Computed values

We ran PBEsol on a (010)-oriented Cs<sub>2</sub>PbSbH surface (space group #11) (slab thickness = 7.0 Å) and found that its E<sub>vac</sub> − E<sub>CBM</sub> is 2.2 eV.